{"compound": "RbNa₂Au₃Sb₂", "space_group": "No. 166", "method": "WC", "remark": "doubtful: it includes the strain energy of another functional's geometry", "formation energy per atom [eV atom⁻¹]": -0.38}
{"compound": "Y₆MnSn₂ (101̄0) surface", "space_group": "No. 189", "system": "d_slab = 14.0 Å", "method": "HSE06", "density of states N(E) averaged over approximately EF ± 0.2 eV [states/eV per atom]": 0.493, "spin polarization ratio near the Fermi energy [%]": -73.36, "highest spin moment of any atom [μB]": 4.370}
{"compound": "ordered CdS₀.₄Se₀.₆ (100) surface", "space_group": "No. 44", "system": "d_slab = 8.5 Å", "method": "LDA", "conduction band minimum below the vacuum level [eV]": 4.66}
{"compound": "LaRu₂Ga₃", "space_group": "No. 191", "system": "zinc at the gallium position (Zn_Ga), 1-in-18 replacement", "method": "r2SCAN", "density of states N(E) averaged over approximately EF ± 0.4 eV [states/eV per atom]": 0.755}
{"compound": "Mg₅Cu", "system": "(101̄0) surface slab, approximately 9 Å in thickness, {11-20}-oriented in the parent hexagonal frame, zinc in place of the outermost magnesium", "method": "optB88-vdW", "work function [eV]": 3.74}
{"compound": "samarium oxyfluoride (010) surface", "space_group": "No. 62", "system": "d_slab = 7.4 Å", "method": "PBEsol", "calculated band gap [eV]": 0.00}
{"compound": "RhNi₄Cu₄ (001) surface", "space_group": "No. 139", "system": "d_slab = 5.3 Å", "method": "HSE06", "density of states N(E) averaged over approximately EF ± 0.2 eV [states/eV per atom]": 0.159, "spin polarization ratio near the Fermi energy [%]": 13.37, "highest spin moment of any atom [μB]": 0.956}
{"compound": "Sr8Cu7Pd", "space_group": "Pmm2", "system": "middle pair", "method": "r2SCAN", "d_min(Pd–Pd) [Å]": 4.302}
{"compound": "TiRhZn", "space_group": "P-3m1", "system": "Hf substituting for Ti, 1 in 12", "method": "PBEsol", "substitution energy [eV]": 0.07}
{"compound": "Cr₂TaNbF₁₂", "space_group": "No. 139", "method": "PBEsol", "highest spin moment of any atom [μB]": 3.183}
{"compound": "Ti₂VCN₂", "space_group": "No. 139", "system": "neutral vanadium monovacancy (v_V), supercell size: 30 atoms", "method": "PBEsol+DMFT", "largest long-lived d-shell local moment in the paramagnetic state [μB]": 0.130, "largest equal-time local magnetic moment of any d shell [μB]": 1.748}
{"compound": "CsMg₄Bi₃", "space_group": "No. 123", "system": "indium at the magnesium position (In_Mg), 1-in-16 replacement", "method": "PBEsol", "calculated ε(lowest unoccupied) − ε(highest occupied) [eV]": 0.000}